Simulation summary

[DFT-PBEsol] a-Ru60Mo15N25, melt-quenched (remark: a learned potential made the glass): density = 10.6 g/cm³
[r²SCAN molecular dynamics] Sb2Te3, recoiling Te atom, tetradymite structure, bonded to 3 Sb, 140-atom cell at 0 K, at r2SCAN+rVV10's lattice, kicked about 3° off [11-20], 42° from pointing at a bonded neighbour, on a line that passes 0.2 Å from the Te atom 4.3 Å ahead (remark: not checked against measurements; the damage lies in a narrow window, as a stronger kick left none; from the kinematics of one head-on collision with a free atom): minimum H ion energy to give the threshold recoil (for any lasting damage) = 255 eV, minimum He ion energy to give the threshold recoil (for any lasting damage) = 67.2 eV, minimum B ion energy to give the threshold recoil (for any lasting damage) = 27.5 eV, minimum F ion energy to give the threshold recoil (for any lasting damage) = 17.6 eV, minimum Ar ion energy to give the threshold recoil (for any lasting damage) = 10.9 eV, minimum As ion energy to give the threshold recoil (for any lasting damage) = 8.51 eV
[r²SCAN-D4/SMD//B3LYP-D4 with no outer waters] [Zr(OH)4(H2O)2](aq) + C6H6O3 ⇌ [Zr(C6H5O3)(OH)3(H2O)](aq) + 2 H2O, ligand, in any protonation state: maltolate (remark: not checked against measurements, and ωB97M-V/SMD's mean absolute error on binding constants is 9.3 log units): log10 of the equilibrium constant at 25 °C = 9.1
[r²SCAN ΔSCF on r²SCAN+rVV10 geometries] Cl:Si0.5Ge0.5(100)-(2×1) with both atoms of every dimer singly Cl-terminated, Cl atom (in Cl2MoO2; bonded to Mo; one of 2 alike) of reacted MoO2Cl2 (turned into Cl3MoO2 (with Cl from the slab, on Si)), coverage 0.82 per nm² (remark: not checked against measurements; one random arrangement of the alloy; other products may be lower): initial-state part of the Cl 2p3/2 shift (relative to Cl bonded to Mo in gaseous MoO2Cl2) = -0.42 eV
[transition-state theory on RPBE with r²SCAN+rVV10's prefactor] isolated Ti adatom on Cu(110) under 1.5% biaxial tensile strain (remark: not checked against measurements; the adatom is metastable, as it's lower once it enters or rearranges the surface; only a scale, as the barrier is under 3 kT): rate per path of hopping in the easiest direction (400 °C) = 1.3e+11 s⁻¹
[r²SCAN on r²SCAN+rVV10 geometries] a-SnO2, reaction Sn-O + CH3OH → Sn-OCH3 + H-O of one molecule with one Sn-O bond, at one 2.13 Å bond picked as typical, with the attacked Sn bonded to 6 O, and the leaving O to 3 Sn at angles of 99° and 105° to the bond (remark: the same calculation in r2SCAN+rVV10 missed its lab check on reaction energies; a learned potential made the glass; other bonds change too; the search is unsure in glasses with a metal; the molecule falls apart with no barrier; the attacked bond doesn't fully break; includes a lasting rearrangement of the glass): reaction energy (from the free gas and the empty glass, negative if favourable) = 2.32 eV
[r²SCAN-D4/SMD//B3LYP-D4] Sc-O bond breaking by HF(aq) plus H3O⁺(aq) in Sc2O3 modeled as a Sc(OH)F(H2O)-OSc(OH)2(H2O) cluster, 3 further explicit waters, etchant at 1 mol/L, its parts already together, a path on which the metal first binds the new group (remark: this method missed its lab check; the change with temperature is unreliable; another path, with a much lower barrier, may be taken instead; the metal has fewer neighbors than in many solids, so may react far more easily than its film; the metal may hold too few waters; ωB97M-V's barriers on metals are below measured ones; forms with a further bridge, which can be much lower, were left out): log10 of the Eyring rate per bond in s⁻¹ (80 °C, 1 mol/L of preassociated etchant) = 6.9
[r²SCAN+rVV10] adsorbed SiH3(NiPr2) on clean In0.5Ga0.5As(110), coverage 0.69 per nm², intact (remark: the alloy is an ordered stand-in): net Bader charge on the adsorbate = 0.03 e, vacuum level shift on adsorption = -0.60 eV